Simulation summary

ZrHfS4 in P-3m1, SL with (m, n) = (2, 2) by LC-ωPBE => calculated band gap 6.36 eV
InAlGaAs2P in Cm by DD-r2SCANH+SOC => calculated band gap 1.26 eV